Calculated properties

the gas-phase reaction HfBr3 → HfBr2 + Br by a collision-limit estimate on ωB97M-V//PBE0-D3(BJ) with Lindemann falloff (remark: not checked against measurements; spin-contaminated) -> log10 of the upper-bound first-order rate constant (s⁻¹) at 300 °C under 100 Pa of N₂ -23.4
gas-phase reaction Al(CH3CH(CH2)CH3)2(CH3) → Al(CH3CH(CH2)CH3)(CH3) + CH3CH(CH2)CH3 by a collision-limit estimate on ωB97M(2)//PBE0-D3(BJ) with Lindemann falloff (remark: not checked against measurements) -> log10 of the upper-bound first-order rate constant (s⁻¹) at 300 °C under 100 Pa of N₂ -10.3
the gas-phase reaction TaF5 → TaF4 + F by a collision-limit estimate on r2SCAN-D4//PBE0-D3(BJ) with Lindemann falloff (remark: not checked against measurements) -> log10 of the upper-bound first-order rate constant (s⁻¹) at 300 °C under 100 Pa of N₂ -35.5
gas-phase reaction Al(C2H5)2(EtCp) → Al(cyclo[C(CH2)CHCHCHCH])(C2H5)2 + CH3 by a collision-limit estimate on CCSD(T)//PBE0-D3(BJ) with Lindemann falloff (remark: not checked against measurements) -> log10 of the upper-bound first-order rate constant (s⁻¹) at 300 °C under 100 Pa of N₂ -9.6
the gas-phase reaction Ir(acac)(CO)2 → Ir(acac)(CO) + CO, acac: acetylacetonate by a collision-limit estimate on PBE0-D3(BJ) with Lindemann falloff (remark: not checked against measurements) -> log10 of the upper-bound first-order rate constant (s⁻¹) at 300 °C under 100 Pa of N₂ -9.0
gas-phase reaction Ru(cymene)(tmm) → Ru(tmm) + cymene, cymene: p-cymene, tmm: trimethylenemethane by a collision-limit estimate on r2SCAN-D4//PBE0-D3(BJ) with Lindemann falloff (remark: not checked against measurements) -> log10 of the upper-bound first-order rate constant (s⁻¹) at 300 °C under 100 Pa of N₂ -8.1
gas-phase reaction MoCp(CO)2(NO) → Mo(CO)2(NO) + Cp by a collision-limit estimate on ωB97M(2)//PBE0-D3(BJ) with Lindemann falloff (remark: not checked against measurements; far from the other functionals) -> log10 of the upper-bound first-order rate constant (s⁻¹) at 300 °C under 100 Pa of N₂ -28.1
the gas-phase reaction SiH2(CH3)2 → SiH(CH3)2 + H by a collision-limit estimate on ωB97M(2)//PBE0-D3(BJ) with Lindemann falloff (remark: not checked against measurements) -> log10 of the upper-bound first-order rate constant (s⁻¹) at 300 °C under 100 Pa of N₂ -18.7
gas-phase reaction WO2I → WOI + O by a collision-limit estimate on r2SCAN-D4//PBE0-D3(BJ) with Lindemann falloff (remark: not checked against measurements) -> log10 of the upper-bound first-order rate constant (s⁻¹) at 300 °C under 100 Pa of N₂ -49.2
the gas-phase reaction Mo((CH3)3CN)2Cl2 → Mo(CH3C(CH3)N)((CH3)3CN)Cl2 + CH3 by a collision-limit estimate on ωB97M(2)//PBE0-D3(BJ) with Lindemann falloff (remark: not checked against measurements) -> log10 of the upper-bound first-order rate constant (s⁻¹) at 300 °C under 100 Pa of N₂ -5.6
gas-phase reaction Al(C2H5)2(MeCp) → Al(C2H5)(MeCp)(CH2) + CH3 by a collision-limit estimate on r2SCAN-D4//PBE0-D3(BJ) with Lindemann falloff (remark: not checked against measurements) -> log10 of the upper-bound first-order rate constant (s⁻¹) at 300 °C under 100 Pa of N₂ -9.1
gas-phase reaction CH3NCO → CH3N + CO by a collision-limit estimate on r2SCAN-D4//PBE0-D3(BJ) with Lindemann falloff (remark: not checked against measurements; the products need a change of spin) -> log10 of the upper-bound first-order rate constant (s⁻¹) at 300 °C under 100 Pa of N₂ -13.8
gas-phase reaction Al(CH3CH(CH2)CH3)F2 → Al(CH3CHCH2)F2 + CH3 by a collision-limit estimate on r2SCAN-D4//PBE0-D3(BJ) with Lindemann falloff (remark: not checked against measurements) -> log10 of the upper-bound first-order rate constant (s⁻¹) at 300 °C under 100 Pa of N₂ -7.8
gas-phase reaction Al(C2H5)3 → Al(C2H5)2 + C2H5 by a collision-limit estimate on ωB97M-V//PBE0-D3(BJ) with Lindemann falloff (remark: not checked against measurements) -> log10 of the upper-bound first-order rate constant (s⁻¹) at 300 °C under 100 Pa of N₂ -10.1
gas-phase reaction Pt(CH3)2(CO)2 → Pt(CH3)2(CO) + CO by a collision-limit estimate on r2SCAN-D4//PBE0-D3(BJ) with Lindemann falloff (remark: not checked against measurements) -> log10 of the upper-bound first-order rate constant (s⁻¹) at 300 °C under 100 Pa of N₂ 3.0
gas-phase reaction SiBr3I → SiBr3 + I by a collision-limit estimate on PBE0-D3(BJ) with Lindemann falloff (remark: not checked against measurements) -> log10 of the upper-bound first-order rate constant (s⁻¹) at 300 °C under 100 Pa of N₂ -9.8